{"formula": "LiSn3", "sg": "F-43m", "case": "element: Li", "xc": "PBEsol, harmonic", "single-axis r.m.s. vibration amplitude of lithium at 298 K calculated with the PBEsol functional [Å]": 0.181}